Simulation summary

| Crystal | Space group | Method | Remark | d<sub>min</sub>(Si–first shell) [angstrom] | First-shell Si bond distance (max.) [angstrom] |
|---|---|---|---|---|---|
| TiSiO<sub>4</sub> | C2 | DFT-r2SCAN | - | 1.615 | 1.617 |
| GeSi<sub>2</sub>N<sub>4</sub> | Pm | DFT-PBE | - | 1.727 | 1.785 |
| TaWCSi | C2/m | DFT-PBEsol | - | 2.472 | 2.617 |
| HfNiGeSi | Pm | DFT-PBE | - | 2.314 | 2.433 |
| SnSi4C2Ge3 | Cm | DFT-PBEsol | - | 1.879 | 2.075 |
| ZrSiO<sub>4</sub> | P6<sub>3</sub>mc | DFT-PBEsol | doubtful | 1.625 | 1.625 |
| Mn<sub>2</sub>SiTeO<sub>7</sub> | Cm | DFT-PBEsol | - | 1.694 | 1.871 |
| ordered Ge<sub>0.25</sub>Si<sub>0.75</sub>O<sub>2</sub> | C2/m | DFT-PBE | - | 1.771 | 1.872 |
| PtNi<sub>7</sub>Ge<sub>2</sub>Si<sub>6</sub> | Pm | DFT-PBEsol | - | 2.232 | 2.758 |
| ordered Si<sub>0.375</sub>Ge<sub>0.625</sub> | Cm | DFT-r2SCAN | - | 2.381 | 2.423 |
| PdNi<sub>3</sub>GeSi<sub>3</sub> | Pm | DFT-PBE | - | 2.261 | 2.670 |
| Al<sub>8</sub>C<sub>3</sub>Si<sub>3</sub> | Cm | DFT-PBEsol | - | 2.424 | 2.885 |
| ScInSi<sub>2</sub>O<sub>7</sub> | C2 | DFT-PBE | - | 1.626 | 1.654 |
| ZrTi2NiSi4 | Pm | DFT-PBE | - | 2.355 | 2.921 |
| TaWGe<sub>2</sub>Si<sub>2</sub> | C2/m | DFT-PBEsol | - | 2.676 | 2.730 |
| MoCrSi2 | P21 | DFT-PBEsol | - | 2.318 | 3.027 |